With PET-MAD-S 1.6 (machine-learned potential), we obtain for CdZn3W4O16 (P2) (+2% biaxial strain in the (100) plane, other dimensions held) an energy relative to the unstrained structure of 7.603 meV/atom and an average in-plane normal stress (+ tensile, − compressive) of 4.881 GPa.
Calculations on the Cu-Al compound CuAl (Pm-3m) (under biaxial strain of +2.4% in the (001) plane) with HISS (remark: doubtful) yield an energy relative to the unstrained structure of 0.703 meV/atom.
Calculations on Be3CdS3Se (Pmm2) (+3% strain along the [100] axis, no transverse cell relaxation) with DFT-PBEsol yield an energy relative to the unstrained structure of 6.371 meV/atom and a uniaxial normal stress (compression negative) of 4.043 GPa.
Calculations on SrHfV2O8 (C2/m) (-1.5% uniaxial strain along [001]) with DFT-r2SCAN yield an energy relative to the unstrained structure of 0.962 meV/atom and a uniaxial normal stress (compression negative) of -1.322 GPa.